formula & symmetry & case & functional & remark & result \\
\hline
siderite (FeCO3) & R-3c & neutral C vacancy, 30-atom cell & PBEsol & doubtful & DOS within ~0.4 eV of EF 0.516 states/eV per atom; spin polarization around the Fermi energy -53.88 %; maximum site-projected spin moment 3.386 μB \\
Zr6CN5 & P2/m & - & PBEsol & - & DOS within ~0.4 eV of EF 0.280 states/eV per atom \\